DFT results

amorphous SiO2 with 4.1 OH per nm², reaction Ru(PhEt)(Et-chd) → Ru(PhEt)* + Et-chd (Ru(PhEt)(Et-chd) = (1-ethyl-1,4-cyclohexadiene)(ethylbenzene)ruthenium) at a full inhibitor layer of trimethoxy(propyl)silane (bound by Si(nPr)(OMe)3 + H* → SiC5H13O2* + CH4O; 2.8 per nm²), 1.45 nm² cell, gas at 10 Pa by transition-state theory on r2SCAN+rVV10 (remark: not checked against measurements; crowded by its periodic images; from a constrained structure, not a true saddle; one patch of a glass that a learned potential made; the final products' energy is unknown; the slab has a lower form; with estimated vibrations) => log10 of the site-normalized net reaction rate in s⁻¹ at 150 °C, with competing channels neglected -66.2, log10 of the site-normalized net reaction rate in s⁻¹ at 250 °C, with competing channels neglected -54.0, log10 of the site-normalized net reaction rate in s⁻¹ at 350 °C, with competing channels neglected -45.6
amorphous Si3N4 with 4.3 NH2 and 4.3 NH per nm², carrying the product of Ru(tmm)(CO)3 → Ru(tmm)(CO)2* + CO, reaction Ru(tmm)(CO)2* + H2 → RuH(CO)2(tmm·H)* (and then RuC6H8O2 leaves to the gas), 1.16 nm² cell, gas at 10 Pa by transition-state theory on HSE06-D3(BJ)//r2SCAN+rVV10 (remark: not checked against measurements; an upper limit; its edge-sharing tetrahedra may be unusually reactive; one patch of a glass that a learned potential made; the slab has a lower form) => log10 of the site-normalized net reaction rate in s⁻¹ at 150 °C, with competing channels neglected -8.2, log10 of the site-normalized net reaction rate in s⁻¹ at 250 °C, with competing channels neglected -5.9, log10 of the site-normalized net reaction rate in s⁻¹ at 350 °C, with competing channels neglected -4.3, log10 of the site-normalized net reaction rate in s⁻¹ at 450 °C, with competing channels neglected -3.1